Computed values

clean AlN(10-10), ordered monolayer of the phosphonic acid C7H9O3P (R-PO(OH)2 → RPO3H* + H*, R = benzyl, H* on a surface anion), 2.59 molecules per square nanometre, with 2 in the computational cell / BEEF-vdW on rev-vdW-DF2 geometries (remark: not checked against measurements; protons moved, so the layer isn't quite the equation's product) / reaction energy per molecule (from the uncoated surface and the gas, negative if favourable): -6.47 eV
β-phase Si$_3$N$_4$ (0001) surface with areal densities of 6.0 NH$_2$/nm² and 6.0 NH/nm², band of the symmetric Ru-C stretch of CH bonded to two C and Ru (mixed with the skeletal bend at Ru bonded to five C and N; one mode per cell) at the reacting site after the step N-H* + Ru(EtCp)(dmpd) → N-Ru(EtCp)* + Hdmpd (dmpd = 2,4-dimethylpentadienyl), cell area 1.5 nm² / GGA-PBEsol (remark: not checked against measurements; the product may have lower forms; less sure, as it couples to atoms that were held) / infrared intensity (per cell, field normal to the surface): 1.8 km/mol
substitutional carbon (C_O) with additional hydrogen near the a-Al$_2$O$_3$/a-In$_3$GaZn$_2$O$_8$ heterointerface, d$_{int}$ = 5.3 Å (in a-In$_3$GaZn$_2$O$_8$, from interface #1) / HISS (remark: one site in one model; includes a wider rearrangement of the stack; an unsure charge correction; the passivant doesn't stay bonded at the defect; its depth differs with its charge; not checked against measurements) / passivation reaction energy (negative if exothermic) exchanging atoms with H2 molecules (Fermi level at mid-gap of amorphous In3GaZn2O8): -2.09 eV
monoclinic HfO2 (P21/c), N on O's site next to S on O's site, charge 0, spin 1/2, on the O site with 4 Hf at a mean 2.20 Å and the O site with 3 Hf at a mean 2.08 Å, about C1 symmetry, nucleus: Hf with 5 O at 2.06 to 2.25 Å, 1 N at 2.18 Å and 1 S at 2.59 Å, 2.18 Å from the atom with the most spin / r²SCAN on HSE06 geometries (remark: this charge is never the stable one) / net spin on the atom (in its Voronoi cell): 0.001 electrons
NO on Si(100)(2×1) with a single NH$_2$ and a single H on each dimer, the NH$_2$ groups aligned on one side of the row, coverage 0.85 per nm², reacted: its N on 2 Si, inserted into a surface bond, and in the surface 1 Si-Si bond opened / ωB97M-V//r²SCAN+rVV10 (remark: not checked against measurements; other products may be lower) / reactive adsorption energy from the gas (negative if exothermic): -1.68 eV
amorphous SiO$_2$ with 4.1 OH/nm², band of the C-H stretch of CH bonded to two C and Ru (4 modes per cell) at the reacting site before the step O-H* + O-Ru(EtCp)* → (O)2Ru* + EtCpH (earlier: Ru(EtCp)(dmpd) binds at O-H and loses dmpd as Hdmpd; dmpd = 2,4-dimethylpentadienyl), cell area 1.5 nm² / GGA-PBEsol (remark: such values missed their lab check in r2SCAN+rVV10; one small patch, and a learned potential made the glass) / harmonic wavenumber (intensity-weighted mean): 3130 cm-1
aqueous cleavage of the Ti-N bond of Ti(OOH)(OH)2-NHTi(OH)3 (a cluster model of titanium nitride in peroxide) by H2O2 (keeping its O-O bond), 3 additional explicit water molecules, 1 M etchant, pathway in which the metal first binds the incoming group / ωB97M-V/SMD//B3LYP-D4 (remark: this method missed its lab check; the vibrations don't confirm a saddle; the metal has fewer neighbors than in many solids, so may react far more easily than its film; the metal may hold too few waters; ωB97M-V's barriers on metals are below measured ones; forms with a further bridge, which can be much lower, were left out) / log10 of the Eyring rate per bond in s⁻¹ (25 °C, 1 mol/L of etchant): 4.1
clean Al(111) surface, band of the rock of CH3 bonded to N (mixed with the umbrella of CH3 bonded to Si; the highest in wavenumber of 3 such; one mode per cell) at the reacting site after the step SiMe3* → SiMe2* + Me* (earlier: SiMe3(NMe2) dissociates at its bond to NMe2), cell area 1.1 nm² / GGA-PBEsol (remark: not checked against measurements; the product may have lower forms) / infrared intensity (per cell, field normal to the surface): 0.5 km/mol
amorphous InGaZnO$_4$ with 6.9 OH/nm², band of the Ga-O stretch of O bonded to Ga and Si (mixed with the Si-O stretch of O bonded to Ga and Si; 2 modes per cell) at the reacting site after the step O-H* + O-SiH2(NHtBu)* → (O)2SiH2* + tBuNH2 (earlier: SiH2(NHtBu)2 binds at O-H and loses NHtBu as tBuNH2), cell area 1.2 nm² / GGA-PBEsol (remark: not checked against measurements; one small patch, and a learned potential made the glass; the product may have lower forms; rough, from few k-points) / infrared intensity (per cell, summed over both in-plane directions): 74 km/mol
GaN, vacancy–calcium complex (V$_\text{Ga}$–Ca$_\text{Ga}$), net magnetization 1 μB (q = -1), 2 μB (q = -2), metastable geometry for q = -2 / DD-r²SCAN (remark: one charge is never the lowest (negative U); the pair isn't bound at some charges) / transition level above valence band (-1/-2): 3.28 eV / transition level below conduction band (-1/-2): 0.41 eV
GaAs, nitrogen–copper complex (N$_\text{As}$–Cu$_\text{Ga}$), charge -2, atom: Ga with 1 N at 1.99 Å and 3 As at 2.52 Å, 2.0 Å from the defect / HSE06 ΔSCF on r²SCAN geometries (remark: such values missed their lab check, which had only other elements; one k-point can split like atoms by about 0.3 eV) / core-level Ga 2p binding-energy shift (relative to the perfect crystal): -0.30 eV
amorphous mixed oxide of indium, gallium and zinc in the atomic proportions 2:1:3, O atom (bonded to 3 In and 1 Ga; 3.06 Å from the defect) at interstitial H (charge +1; as a hydroxyl; nearest metals Ga at 2.4 Å, Zn at 2.6 Å, Zn at 2.7 Å, In at 2.7 Å and Ga at 3.0 Å) / HSE06 on r²SCAN geometries (remark: such values missed their lab check; a learned potential made the glass) / quadrupole coupling C_Q of ¹⁷O: 3.70 MHz
Ti(0001) with 0.8 I/nm² on the terrace, etch step *Ti + *I → TiI(g) (the Ti is an adatom, and takes I from the terrace), 1.19 nm² surface cell / rev-vdW-DF2//r²SCAN+rVV10 (remark: not checked against measurements; its electronic state is in doubt; r2SCAN+rVV10's magnetism here may be an artefact; the open-shell product is less sure) / overall barrier (largest rise from any state to a later one, desorption included): 5.15 eV
amorphous SiO$_2$ containing one OH for every six silicon atoms (simulated as Si$_{36}$O$_{75}$H$_6$), reaction Si-O + HBr → Si-Br + H-O of one molecule with one Si-O bond, scissile bond of 1.61 Å chosen to give a low-energy product, attacked Si center 4-fold coordinated by O, departing O 2-fold by Si with a bond angle of 141° / PBE0-D3(BJ) on r²SCAN+rVV10 geometries (remark: not checked against measurements; the glass is a bond-switching model) / energy of the molecule beside the bond before it reacts (relative to the free gas and the empty glass): -0.17 eV
zinc-blende ZnS, interstitial molybdenum atom / HSE06 hybrid DFT (remark: a lower state may be missing; this method missed its lab check on levels) / zero phonon line (hole capture at charge +1): 1.69 eV / relaxation energy (hole capture at charge +1): 0.33 eV / mean phonon energy (hole capture at charge +1): 32 meV / lower bound on the Huang Rhys factor (hole capture at charge +1): 10.4 / classical barrier to nonradiative capture (hole capture at charge +1): 1.40 eV / emission peak if radiative (hole capture at charge +1): 1.36 eV
the aqueous cleavage of the Si-H bond of SiH(GeH3)(OH)-H (a cluster model of SiGe) by water, 3 further explicit waters, in pure water, associative path / ωB97M-V/SMD//B3LYP-D4 (remark: this method missed its lab check) / electronic energy of the reactant complex relative to the separated reactants: -30.6 kJ/mol / electronic energy of the first transition state relative to the separated reactants (Si-O forms and 2 H transfers): 44.6 kJ/mol / electronic energy of the intermediate relative to the separated reactants (adduct): 41.8 kJ/mol / electronic energy of the second transition state relative to the separated reactants (Si-H breaks and H transfer): 63.8 kJ/mol / electronic energy of the product complex relative to the separated reactants: -90.9 kJ/mol